PBE+D3(BJ) gives HfZrSe4 (P21/m) an average volume per atom of 24.3 Å³ per atom. SevenNet-0 (machine-learned potential) gives a neutral Cd self-interstitial (Cdᵢ) in zincblende CdO (in the oxygen-rich limit, using a cell of 32 atoms) a formation enthalpy of 3.49 eV. PBE predicts that cubic Ge₅C₃ (P-43m, cubic) has a VRH shear modulus G of 93.89 GPa, an isotropic Young's modulus in the Voigt–Reuss–Hill (VRH) scheme of 222.2 GPa, a maximum zone-centre vibrational frequency of the computational cell of 580.8 cm-1, a ΔE_mix vs. Fd-3m C and Fd-3m Ge of 626.6 meV/atom, a Poisson's ratio (Voigt–Reuss–Hill average) of 0.183 and an empirical Vickers hardness estimate of 14.18 GPa. PBEsol predicts that the (010) surface of thenardite (Na2SO4) (Fddd) (7.3 Å film) has an E_surf of 0.45 J m-2. PBEsol predicts that Si replacing P (Si_{P}) in tetragonal LiZnPS₄ (I-4, tetragonal) (on 1 of 5 sublattice sites) (remark: doubtful) has a substitution energy of 0.04 eV. LDA gives a nanosheet of tetragonal Sb₂O₂BrI (P4mm, tetragonal) (thickness of 2 layers) (remark: doubtful) a hole eff. mass (directional harmonic avg.) of 0.476 m_0. PBEsol gives N replacing O (N_{O}) (next to 3 Cd and 1 Sn) in monoclinic CdSnO₃ (C2/m, monoclinic) (16.7% N-doped) (remark: doubtful) a highest spin moment of any atom of 0.550 μB. PBE predicts that Cd replacing Ga (Cd_{Ga}) in a sheet of InGaTe₂ (on 1 of 9 sublattice sites) has a substitution energy of 0.53 eV.